We ran r²SCAN on a vacant O site near the interface of orthorhombic-phase Hf0.5Zr0.5O2(100) on amorphous Al2O3 (0.0 Å into the amorphous Al2O3 from interface 1) (remark: one site in one model; one charge is only metastable; the glass itself may hold the carrier; the same calculation in HSE06 missed its lab check) and found that its Et − EV (0/-1, o-Hf0.5Zr0.5O2) is 4.50 eV.